Calculated properties

Q: What does DD-RSH-CAM give for Sn_S in B1 PbS (remark: spin-orbit coupling matters here, and is left out; a charge may not be stable; a lower state may be missing; this method missed its lab check)?
A: The (2−/4+) CTL above the VBM is 0.26 eV and the (2−/4+) CTL below the CBM is 0.32 eV.

Task: estimate the r²SCAN ΔSCF result for a metal with a share of the trapped electrons at an O vacancy (charge 0) in indium zinc oxide (amorphous, 2 In per 1 Zn) (remark: not checked against measurements; a learned potential made the glass; some sites may ionize in a larger cell; some sites aren't minima in HSE06; some sites include a lasting rearrangement of the glass).
Answer: average In 3d binding energy shift of the 3 In atoms coordinated by 5 O, with respect to the In average in the defect-free film -0.39 eV